DFT results

We ran LAK on K2AuYCl6 (space group Fm-3m) (on the lattice of K2AuSbCl6) (remark: doubtful) and found that its m$_e$* is 0.43 m₀.
When Zn$_4$WO$_7$ (zinc tungsten oxide) (space group F-43m) is calculated with PBE, the m$_e$* is 1.15 m₀.
When MgInGaO$_4$ (magnesium indium gallium oxide) (space group Imma) is calculated with PBEsol, the m$_e$* is 0.26 m₀.
We ran PBEsol on CaMg$_2$PBi (space group P3m1) (remark: doubtful) and found that its m$_e$* is 0.36 m₀.
We ran PBEsol on GaY$_2$BN$_4$ (space group Pm) and found that its m$_e$* is 0.99 m₀.
When calcite-type MnCO₃ is calculated with LDA+U, the m$_e$* is 1.26 m₀.
We ran revPBE on ordered Ga$_{0.875}$Al$_{0.125}$P (space group P3m1) (-3% biaxial strain in the (0001) plane, other dimensions held) and found that its m$_e$* is 0.32 m₀.
When ordered Al$_{0.5}$Ga$_{1.5}$O$_3$ (space group R3) (+0.8% biaxial strain in the (10-10) plane) is calculated with PBEsol, the m$_e$* is 0.27 m₀.
When ordered YGa$_{0.5}$In$_{0.5}$N$_2$ (space group I-4m2) (on the lattice of Y2ScInN4) is calculated with AM05, the m$_e$* is 0.14 m₀.
We ran PW91 on Li$_4$PH (space group I4$_1$/a) and found that its m$_e$* is 0.35 m₀.
We ran LDA on BaSrHfTiO6 (space group P4/nmm) (-2.25% biaxial strain in the (001) plane) (remark: doubtful) and found that its m$_e$* is 0.59 m₀.
When ordered MoS$_{1.5}$Se$_{0.25}$Te$_{0.25}$ (space group Pm) (+2.25% shear strain between [010] and [001]) is calculated with PBE+D3(BJ), the m$_e$* is 0.73 m₀.
When Sc2GaN3 (space group I4/mmm) is calculated with r2SCAN, the m$_e$* is 0.30 m₀.
When ordered W$_{0.5}$Mo$_{0.5}$Se$_{1.5}$Te$_{0.5}$ (space group P3m1) (-1% biaxial strain in the (0001) plane) is calculated with PBE+D3(BJ), the m$_e$* is 0.51 m₀.
We ran r2SCAN on InGaO3 (space group R-3) (+2.25% shear strain between [1-100] and [11-20]) and found that its m$_e$* is 0.20 m₀.
When SnGeSiN4 (space group Pm) (-2.4% biaxial strain in the (100) plane) is calculated with PBE, the m$_e$* is 0.32 m₀.
We ran PBE on Al2SeS (space group Pmn21) (remark: doubtful) and found that its m$_e$* is 1.46 m₀.
We ran PBEsol on monoclinic ZrO2 (space group P21/c) and found that its m$_e$* is 1.40 m₀.
We ran PBE+D3 on Mg$_2$CdCaSe$_4$ (magnesium cadmium calcium selenide) (space group Cm) and found that its m$_e$* is 0.19 m₀.
When La$_2$O$_2$Se (space group P-3m1) (+0.5% biaxial strain in the (10-10) plane) is calculated with r2SCAN (remark: doubtful), the m$_e$* is 0.90 m₀.
When ordered Cd$_{0.2}$Zn$_{0.8}$Se (space group I-4m2) (-2.4% biaxial strain in the (001) plane) is calculated with LDA, the m$_e$* is 0.08 m₀.
We ran PBE+D3(BJ) on Al8Te4Se3S (space group P3m1) (-3.6% biaxial strain in the (0001) plane) (remark: doubtful) and found that its m$_e$* is 0.59 m₀.
We ran PBE on Na$_2$TiO$_3$ (sodium titanium oxide) (space group C2/c) and found that its m$_e$* is 2.70 m₀.
We ran PBEsol on La$_5$YO$_9$ (lanthanum yttrium oxide) (space group Cm) (-3.6% biaxial strain in the (010) plane, other dimensions held) and found that its m$_e$* is 1.41 m₀.